CdCoO2 in P4/nmm by SevenNet-l3i5 (machine-learned potential) (remark: not the ground state) -> min. optical phonon freq. at Γ (imag. as negative) 62.46 cm-1